DFT results

WNi<sub>2</sub>Au (No. 123) was studied in r2SCAN-L, where its density of electronic states g(E) within roughly 0.2 eV on either side of the Fermi level equals 0.606 states/eV per atom and its average Fermi velocity equals 4.272 10⁵ m/s.
Within HSE, Hf<sub>3</sub>PtZn<sub>2</sub> (No. 164) is found to have a density of electronic states g(E) within roughly 0.2 eV on either side of the Fermi level of 0.714 states/eV per atom.
Zr<sub>2</sub>Zn<sub>3</sub>Ga (No. 25) was studied in SevenNet-0 (machine-learned potential), where its Hill shear modulus equals 24.85 GPa, its Hill-averaged Young's modulus equals 69.14 GPa, its ν<sub>VRH</sub> equals 0.391, its isotropic aggregate V<sub>P</sub> equals 4.436 km s⁻¹, its v<sub>t</sub> (polycrystal) equals 1.875 km s⁻¹ and its Debye characteristic temperature from elastic data equals 242.8 K.
Within PET-OMAD-S (machine-learned potential), Te5Se (P1) is found to have an average volume per atom of 30.2 Å³/atom.
ordered Ga<sub>0.2</sub>Al<sub>0.8</sub>N (No. 44) (-0.5% strain applied along the [100] axis) was studied in HSE, where its theoretical direct band gap equals 4.421 eV.
CaInFeF<sub>6</sub> (No. 156) was studied in SevenNet-0 (machine-learned potential), where its second-order elastic constant C<sub>11</sub> equals 50.15 GPa, its second-order elastic constant C<sub>12</sub> equals 22.47 GPa, its second-order elastic constant C<sub>13</sub> equals 11.68 GPa, its second-order elastic constant C<sub>33</sub> equals 22.32 GPa and its second-order elastic constant C<sub>44</sub> equals -1399 GPa.
PdAuIn<sub>2</sub> (No. 164) (biaxially strained by +3% in the (0001) plane) was studied in GGA-PBEsol (remark: without LO-TO splitting), where its top zone-centre optical mode equals 208 1/cm.
CuHg<sub>2</sub>InTe<sub>4</sub> (No. 8) was studied in N12 (remark: without LO-TO splitting), where its top zone-centre optical mode equals 163 1/cm.
Within DFT-LDA, V<sub>5</sub>Fe (No. 65) is found to have a density of electronic states g(E) within roughly 0.2 eV on either side of the Fermi level of 0.962 states/eV per atom.
Within optB88-vdW, Cd<sub>5</sub>HgO<sub>6</sub> (No. 12) (remark: doubtful: it includes the strain energy of another functional's geometry) is found to have a formation energy per atom of -1.08 eV per atom.
ordered MgS<sub>0.5</sub>Se<sub>0.5</sub> (No. 115) (biaxially strained by +1.5% in the (100) plane) was studied in M05, where its theoretical direct band gap equals 5.125 eV.
WNb<sub>2</sub>C<sub>3</sub> (No. 38) (lattice fixed to that of WMo<sub>2</sub>C<sub>3</sub>) was studied in mBEEF, where its density of electronic states g(E) within roughly 0.2 eV on either side of the Fermi level equals 0.533 states/eV per atom.
IrCuSn4 (P4/mmm) was studied in SCAN, where its density of electronic states g(E) within roughly 0.2 eV on either side of the Fermi level equals 0.332 states/eV per atom.
Mg<sub>2</sub>ScPd<sub>2</sub> (No. 12) (+1.6% strain applied along the [001] axis) was studied in GGA-PBEsol, where its theoretical band gap equals 0.00 eV.
MgLa<sub>3</sub>O (No. 221) was studied in r²SCAN (remark: doubtful), where its density of electronic states g(E) within roughly 0.2 eV on either side of the Fermi level equals 0.659 states/eV per atom.
Within GGA-PBEsol, PbO<sub>2</sub> (No. 12) (+3% strain applied along the [010] axis) is found to have a min. optical phonon freq. at Γ (imag. as negative) of 73.29 1/cm.